compound  symmetry  case  method  remark  result
Y2Zn2Al  #127  (100) facet, 6.9 Å thick  HSE12  -  calculated electronic band gap 0.00 eV
ZrTi2Mn  P4/mmm  (110) surface, 8.5 Å film  TASK  -  calculated electronic band gap 0.00 eV
Y2Sn3Si  #20  -  PBEsol  doubtful: the cell and its end members may not have kept one structure  E_mix (ref. YSi2 and YSn2, both I41/amd) 61.00 meV atom⁻¹
Mg5Cu  -  (10-10) film, about 9 Å thick ({11-20} on the underlying hexagonal axes), with Zn for the outermost Mg  r2SCAN  -  calculated electronic band gap 0.00 eV
CoPt2  #139  (100) facet, 5.4 Å thick  r2SCAN  -  surface energy 1.99 J/m^2
Y10Ga3As3  #189  neutral As vacancy (VAs), 32-site supercell  r2SCAN+D3(BJ)  -  density of states N(E) averaged over approximately E_F ± 0.4 eV 0.675 states/eV per atom
Mn3Cu3Se8  #166  neutral Cu vacancy (VCu) (6-fold site), 28-atom host supercell, chemical potentials taken from the elemental phases  r2SCAN  -  E_form 1.35 eV
BaCoO2  #152  -  PBEsol+U+SOC  -  net magnetic moment μ 0.75 μB per atom